Computed values

Compound  Method  Interface energy [J/m²]
Rh2Sb–GaN(0001) interface  r2SCAN  1.75